Computed values

Calculations on a C atom (in C9H24HfN3; bonded to 2 H, N and C; one of 3 alike) of reacted Hf(NEtMe)4 (split into C9H24HfN3 (on Mo and O) and C3H8N (on Mo)) on Mo(110), with half a layer of O in threefold hollows (2×1) (coverage 0.55 per nm²) with PBEsol ΔSCF on r2SCAN+rVV10 geometries (remark: its lab check passed, but had no case like this; other products may be lower; the hole is probably overscreened in this small cell; a charge-transfer final state, so the main line may lie higher) yield a C 1s binding energy (referenced to the Fermi level, calibrated to one measured line) of 285.94 eV.
With r2SCAN molecular dynamics, we obtain for the recoil ejection of TiCl4 from the surface of initially bare TiN(100), then modified (N replaced by 3 Cl: 2.8 per nm²) (kick along the outward normal to the group TiCl4 as a whole with ligands that it shared with its neighbours, which has 1 Ti-N and 4 Cl-Ti bonds to the surface and whose Ti lies 0.48 Å below the highest atom, 0.71 nm² cell at 0 K) (remark: not checked against measurements) an est. post-escape outward K.E. of TiCl4 (recoil energy 8.415 eV) of 0.36 eV and an est. post-escape outward K.E. of TiCl4 (recoil energy 10.71 eV) of 3.25 eV.
With r2SCAN+rVV10, we obtain for one H atom on free-standing graphene with a divacancy (remark: barely checked against measurements) a binding energy at the most stable site (relative to the free atom, positive if bound) of 2.71 eV.
With rev-vdW-DF2, we obtain for the band of the symmetric N-C stretch of CH3 bonded to N (one mode per cell) at the reacting site after the step O-Hf(C5H5)(NMe2)2* → O-HfH(C5H5)(NMe2)* + MeN=CH2 (earlier: HfCp(NMe2)3 binds at O-H and loses NMe2 as HNMe2) on α-cristobalite SiO2(101) with 4.9 single silanols per nm² (1.6 nm² cell) (remark: such values missed their lab check in r2SCAN+rVV10; the product may have lower forms) a vibrational frequency in the harmonic approximation of 937 cm^-1.
Calculations on an O atom (bonded to 2 In and 2 Zn at 1.94 to 2.47 Å) in amorphous phase of In-Ga-Zn-O with 2:1:3 cation stoichiometry (defect-free, melt-quenched sample 6) with r2SCAN with semicore states (remark: such values missed their lab check; a learned potential made the glass) yield a nuclear quadrupole coupling constant C_Q of ¹⁷O of -2.83 MHz.
Calculations on the reaction NH3* → NH2* + H* on Ru(0001) precovered with 6.9 Cl per nm² (1.02 nm² cell) with harmonic transition-state theory on RPBE//rev-vdW-DF2 yield a log10(kf/s⁻¹) at 200 °C of -4.7, a log10(kf/s⁻¹) at 300 °C of -1.5, a log10(kf/s⁻¹) at 400 °C of 0.8, a log10 of the reverse rate constant in s⁻¹ at 300 °C, per site at unit coverages of 6.0 and a log10 γ (reaction probability per gas-phase collision with the surface, no blocking by the layer, 300 °C) of -14.3.
With r2SCAN with HSE06 band edges, we obtain for Rh on Zr's site in HfZrO4 [P21] (an ordered alloy) (remark: a charge may not be stable; the carriers may be the host's own) a highest stable charge state of 3 e.
With r2SCAN, we obtain for a Ga atom (neighbours O at 1.82, 1.85, 2.09 and 2.10 Å; H at 1.55 Å; nearest metal In at 3.20 Å; 1.55 Å from the defect) at an O vacancy holding one H (charge -1; as H on metal; the missing O was bonded to 1 In and 2 Ga; nearest metals Ga at 1.7 Å, Ga at 1.9 Å, In at 1.9 Å, In at 3.2 Å and In at 3.3 Å) in amorphous In-Ga mixed oxide with a molar In-to-Ga ratio of 2:1 (remark: not checked against measurements; a learned potential made the glass; it may ionize in a larger cell; metals trap two of the electrons, and in HSE06 such forms are almost never as stable as charge +1; without the cell's charged background, about 0.2 eV higher per unit of positive charge; with the core hole its sign may differ) an initial-state Ga 1s core-level shift (CLS) from the mean Ga binding energy in the defect-free film of -0.20 eV and an initial-state ΔBE(Ga 1s) vs. the same atom without the defect of -0.33 eV.
With RPBE//r2SCAN+rVV10, we obtain for the reaction Zn* + 2 F* + HBr(g) → ZnFBr(g) + HF(g) at the added Zn atom (originally bonded to 5 F) on ZnF2(110) with one added ZnF2 unit (1.65 nm² surface cell) (remark: r2SCAN+rVV10 missed its lab check on which materials etch) an overall reaction energy per removed atom of -0.07 eV.
With PW6B95-D3(BJ)//ωB97X-D3(BJ), we obtain for the encounter complex in the gas-phase protolytic reaction of Al(CH3)(OH)Cl with H2O yielding Al(OH)2Cl and CH4 (spin singlet) (remark: not checked against measurements) an enthalpy relative to the separated reactants at 298 K of -85.6 kJ mol⁻¹.
Calculations on random substitution of silicon by titanium in orthorhombic titanium monosilicide (TiSi) [Pnma, no. 62] (12.0 per 100 lattice sites, i.e. 24% of the Si sublattice, ferromagnetic initialization, static lattice, directionally averaged, two-current model) with LDA + Kubo-Greenwood on PBEsol geometries (remark: spin mixing could raise it; may be somewhat high, as the method gives the perfect crystal a resistivity too; the host has few or slow carriers, so it may be off severalfold; the lattice partly rebuilt itself on relaxing; a cell changed shape, which a film might not allow; relaxed without spin) yield a ρ0 of 178 micro-ohm cm and a concentration-normalised residual resistivity of the defects of 15 μΩ cm per % of sites.
With r2SCAN on HSE06 geometries, we obtain for Ni substituting for Sn (NiSn) in rutile tin dioxide [P4_2/mnm, no. 136] (charge -2, spin 1, about D2h symmetry, nucleus: Ni with 6 O at 2.08 to 2.09 Å, part of the defect and with the most spin) a spin density integrated over the atom's Voronoi cell of 1.706 electrons.
Calculations on an H atom (neighbours Ga at 1.58 Å (which has 3 O), In at 2.36 Å (5 O); nearest O at 2.75 and 2.77 Å) at an O vacancy holding one H (charge -1; as H on metal; the missing O was bonded to 2 In and 1 Ga; nearest metals Ga at 1.6 Å, In at 2.4 Å, In at 2.5 Å, Ga at 3.2 Å and Ga at 3.4 Å) in amorphous In-Ga mixed oxide with a molar In-to-Ga ratio of 1:2 with LAK on r2SCAN geometries (remark: such values missed their lab check, which had only other elements; a learned potential made the glass; metals trap two of the electrons, and in HSE06 such forms are almost never as stable as charge +1; includes a lasting rearrangement of the glass) yield a ²H quadrupole coupling constant C_Q of 0.082 MHz and a quadrupolar asymmetry of 0.13.
Calculations on a V_O–NH complex near the m-HfO2(001)/a-SiO2 interface (within monoclinic HfO2, 0.2 Å away from interface no. 1) with HSE06 (remark: one site in one model; a metastable level; involves a charge at which the stack's own anions bond to each other; this method missed its lab check) yield an ε(+2/+1) − E_VBM (monoclinic HfO2) of 1.33 eV.
With DD-PBE0 on HSE06 geometries, we obtain for Pt substituting for Si (PtSi) in 4H-silicon carbide (4H polytype, charge -2, spin 1, on the hexagonal site of Si, about C3v symmetry, nucleus: C with 4 Si at 1.87 to 1.90 Å, 4.78 Å from the atom with the most spin, mean of 6 alike) (remark: the ground state is unsure) a ¹³C isotropic hyperfine parameter a_iso of 9.68 MHz, a dipolar ¹³C hyperfine coupling constant T (A∥ = a_iso + 2T) of 1.47 MHz and a spin density integrated over the atom's Voronoi cell of 0.027 electrons.
Calculations on the gas-phase protonolysis Al(CH3CH(CH3)O)(CH3)2 + CH3OH → Al(CH3O)(CH3)2 + CH3CH(CH3)OH with transition-state theory with Eckart tunneling on ωB97M-V//ωB97X-D3(BJ) (remark: this method missed its lab check on rates; overstated, as the saddle lies below the reactants) yield a log10 of the fraction of collisions leading to reaction at 100 °C (high-pressure limit) of -0.3, a log10 of the fraction of collisions leading to reaction at 200 °C (high-pressure limit) of -0.3, a log10 of the fraction of collisions leading to reaction at 300 °C (high-pressure limit) of -0.8 and a log10 of the fraction of collisions leading to reaction at 400 °C (high-pressure limit) of -1.4.
Calculations on a single Au adatom at a B step (with a triangular microfacet) of Mg(0001) with transition-state theory on RPBE with r2SCAN+rVV10's prefactor (remark: the same calculation in r2SCAN+rVV10 missed its lab check on barriers; the adatom is metastable, as it's lower once it enters or rearranges the surface; only a scale, as the barrier is under 3 kT) yield an adatom jump rate per path on the terrace at 25 °C of 1.5e+11 s⁻¹, an adatom jump rate per path on the terrace at 100 °C of 2.4e+11 s⁻¹, an adatom jump rate per path on the terrace at 250 °C of 4e+11 s⁻¹ and an adatom jump rate per path on the terrace at 400 °C of 5.3e+11 s⁻¹.
With B3LYP-D4/C-PCM, we obtain for the third transition state (TS3) in the aqueous cleavage of the Si-Si bond of SiH(SiH3)(OH)-SiH3, a cluster model of silicon, by NH2O⁻ (3 further explicit waters, etchant at 1 mol/L, associative path; at this point: H transfer) a Si–Si distance to the leaving group of 4.079 angstrom and an unsigned wavenumber of the imaginary mode of 987 cm^-1.
With r2SCAN with HSE06 band edges, we obtain for I substituting for Se (ISe) in cubic ordered Mg0.125Zn0.875Se [F-43m, no. 216] (ordered alloy, 16e site, 4 Zn neighbours at a mean 2.47 Å) (remark: a further charge may be stable; this method missed its lab check) a highest stable charge state of 1 e and a lowest stable net charge of 0.00 e.
Calculations on a Si atom (bonded to H and 3 Cl, and to Al of the surface) of intact adsorbed SiHCl3 on clean Al(111) (surface coverage 0.91 nm⁻²) with PBEsol ΔSCF on r2SCAN+rVV10 geometries (remark: not checked against measurements; partly dissociated, with a bond stretched by over 18%; at best metastable, as a reacted form is lower) yield a work-function-corrected Si 2p3/2 binding-energy shift (φ of the adsorbate-free surface added) relative to Si coordinated by H and 3 Cl in the free SiHCl3 molecule of -4.35 eV.
With B2GP-PLYP-D3(BJ)//ωB97X-D3(BJ), we obtain for the gas-phase dissociative ionization e⁻ + SbH(NEtMe)2 → SbH(NEtMe)⁺ + NEtMe + 2 e⁻ (remark: not checked against measurements) a 0 K thermochemical threshold energy of 8.68 eV.
Calculations on W at the fcc Rh Σ7 (321)[-111] symmetric tilt GB (solute on the Rh site 3.4 Å away from the interface plane, boundary area of 0.81 nm² per solute atom) with r2SCAN (remark: this method missed its lab check) yield a segregation energy relative to a substitutional site in bulk Rh (negative = favorable segregation) of 0.09 eV.
Calculations on Os substituting for Ga (OsGa) in 3C-gallium phosphide (charge 0, spin 1/2, about C3v symmetry, nucleus: P with 1 Os at 2.27 Å and 3 Ga at 2.37 to 2.40 Å, 2.27 Å from the atom with the most spin, mean of 3 alike) with PBEsol on HSE06 geometries yield a spin density integrated over the atom's Voronoi cell of 0.043 electrons.
With PBEsol, we obtain for a freestanding (111) thin film (t = 3 nm) of cubic nickel (Ni) [Fm-3m, no. 225] (decomposed using atomic-sphere projections, conduction along [10-1] at 300 K, film of 15 atomic planes) a relative surface-state contribution to the ballistic conductance (states with over 75% weight within 5 Å of the surface) of 0.0 %.